Simulation summary

CH3CH(CH2)CH3 group transfer from adsorbed Al(CH3CH(CH2)CH3)(CH3) to the Al-terminated Al3Ti(110) surface leaving adsorbed Al(CH3)
functional: harmonic transition-state theory on optB88-vdW//rev-vdW-DF2
remark: the same calculation in rev-vdW-DF2 missed its lab check on barriers; no saddle, as the path falls straight to the products
lg(k_fwd/s⁻¹) at 200 °C: 12.3
lg(k_fwd/s⁻¹) at 300 °C: 12.3
lg(k_fwd/s⁻¹) at 400 °C: 12.4
log₁₀(k_−1/s⁻¹), reverse step, per site with θ = 1 for each reacting adsorbate, T = 300 °C: 11.6

bixbyite indium oxide (space group Ia-3, no. 206), Sb atom occupying an In lattice site (Sb_In), lowest-energy structure taken separately for each charge
functional: HSE06
remark: not checked against measurements
relaxation volume (charge state +2, electron reservoir at the VBM): -1.2 Å3
relaxation volume for q = +2, EF at the CBM: 10.7 Å3
dE_f/dε_∥ ((001) biaxial strain, tension positive, charge state +2, EF = E_VBM): 13 meV/%
lowest slope of formation energy vs. tensile strain among defect orientations, uniaxial stress along [110], charge +2, Fermi level at the valence band maximum: -18 meV/%
maximum strain derivative of the defect formation energy over orientations, uniaxial tension along [110], charge state +2, Fermi level at the VBM: 26 meV/%

interstitial H in amorphous Ga-Zn oxide (Ga:Zn = 1:2), 156-atom sample no. 5, Fermi level at the conduction band minimum, against ½H2
functional: DD-PBE0
remark: a learned potential made the glass; not checked against measurements
site-minimum formation energy, charge +1: -0.06 eV
formation energy E_f at the most favorable site for charge -1, with the -1 state restricted to the hydride: -0.76 eV

InP (indium phosphide) (space group F-43m, no. 216), under uniaxial compression along [110], all other stress components relaxed
functional: RPBE
remark: past the first instability in r2SCAN
true stress in compression at 14% strain: 14.6 GPa
true stress in compression at 16% strain: 17.0 GPa
true stress in compression at 18% strain: 18.9 GPa
true stress in compression at 18.8% strain: 19.3 GPa
true stress in compression at 20% strain: 18.8 GPa
true stress in compression at 22% strain: 11.8 GPa

hexagonal wurtzite AlN, monodomain (0001) layer at a biaxial strain of 0%
functional: r2SCAN+rVV10
remark: not checked against measurements
second-order elastic constant C11: 409 GPa
second-order elastic constant C12: 140 GPa
second-order elastic constant C13: 107 GPa
second-order elastic constant C33: 384 GPa
second-order elastic constant C44: 123 GPa

copper interstitial in amorphous ZrSiO4, averaged over the lowest-energy site in each cell
functional: r2SCAN+rVV10 on r2SCAN geometries
remark: not checked against measurements; a learned potential made the glass
double donor level (2+/+) above Ev: 1.50 eV

hydroxylated w-ZnO(0001) with a bridging OH coverage of 5.6 nm⁻², surface Zn atom (bonded to 5 O; 1.1 Å below the surface's top heavy atom; one of 6 alike)
functional: r2SCAN ΔSCF on r2SCAN+rVV10 geometries
remark: the slab has an unscreened polarization field; the slab's own field lowers the top's lines by roughly 0.2 eV against the substrate's
Zn 2p3/2 core-level shift with respect to the substrate line: 0.46 eV
initial-state contribution to the substrate-referenced zinc 2p3/2 binding-energy shift: 0.10 eV

gas-phase ion-pair formation e⁻ + Zr(OMe)4(CO) → Zr(OMe)3(CO)⁺ + OCH3⁻ + e⁻
functional: PBE0-D3(BJ)//ωB97X-D3(BJ)
remark: not checked against measurements
thermochemical threshold at 0 K: 8.28 eV

the reaction SiClOCH(CH2N(CH3)2)(CH3)* → dmap* + SiCl* on Ni-terminated δ-Ni2Si(100) (axes b < a < c), dmap: 1-dimethylamino-2-propoxide
functional: RPBE//rev-vdW-DF2
remark: not checked against measurements
reaction energy for separately adsorbed reactants and products: 0.30 eV

surface reaction SiIN(CH3)2(ad) → N(CH3)2(ad) + SiI(ad) on Si-terminated MoSi2(10-11) (hexagonal phase)
functional: rev-vdW-DF2
remark: this method missed its lab check
Ea from the adsorbed reactant: 0.56 eV

a-InGaZnO4 containing one V_O, mean across samples
functional: HISS
remark: a learned potential made the glass; not checked against measurements
percolation barrier for migration, referenced to the deepest site, charge +2: 1.59 eV

heazlewoodite-type trinickel diselenide, crystal structure from r2SCAN
functional: r2SCAN with spin–orbit coupling
ρ₀λ product along a (constant mean free path approximation): 18.1 ×10⁻¹⁶ Ω m²
product of bulk resistivity and electron mean free path for current along c, with constant mean free path: 18.4 ×10⁻¹⁶ Ω m²
resistivity × mean free path (constant MFP, based on direction-averaged conductivity): 18.2 ×10⁻¹⁶ Ω m²